Simulation summary

Formula  Space group  Theory  ΔE<sub>f</sub> [eV/atom]
K2NpSe3  C2/m  r2SCAN+rVV10  -1.64
monoclinic La4 S2 Sb1 Si1  P2/m, monoclinic  r2SCAN+rVV10  -1.78
FePt<sub>2</sub>Ag  P4/mmm, tetragonal  r2SCAN  -0.22
La<sub>4</sub>InN  Cmcm, orthorhombic  r2SCAN  -0.77
Eu2F5  C2/c  r2SCAN  -4.19
Na<sub>5</sub>YbNbP<sub>4</sub>  Cc, monoclinic  r2SCAN  -0.79
PdTi<sub>4</sub>S<sub>8</sub>  C2/m, monoclinic  r2SCAN  -1.41
Pd<sub>5</sub>PtCu<sub>6</sub>  C2/m, monoclinic  r2SCAN  -0.10
YNi<sub>4</sub>B  P6/mmm, hexagonal  r2SCAN  -0.46
Hf<sub>3</sub>Zr<sub>3</sub>Al<sub>2</sub>  R32, rhombohedral  r2SCAN  -0.20
TiNb<sub>5</sub>C<sub>6</sub>  C2/m, monoclinic  r2SCAN  -0.71
Na<sub>2</sub>CdUCl<sub>8</sub>  P2/m, monoclinic  r2SCAN+U  -1.89
Ca<sub>3</sub>Cu<sub>4</sub>Ge<sub>4</sub>  Immm, orthorhombic  r2SCAN  -0.46
GdBe2B4O8(BO3)  Pna21  r2SCAN  -2.87
PtGe13Si17P  Pm  r2SCAN  -0.01
C<sub>10</sub>H<sub>10</sub>F<sub>3</sub>NO<sub>7</sub>  P-1, triclinic  r2SCAN+rVV10  -0.74